Simulation summary

[r²SCAN] olshanskyite (Ca2[B3O3(OH)6](OH)·3H2O): mean electron mass = 0.57 m_e
[r²SCAN+rVV10] CsCrP2O2Se5 (P1, #1): mean electron mass = 3.40 m_e
[r²SCAN+U] tavorite-type Fe(SO4)(OH) (C2/c): mean electron mass = 19.00 m_e
[r²SCAN] CaZrF6 (Cmme): mean electron mass = 9.80 m_e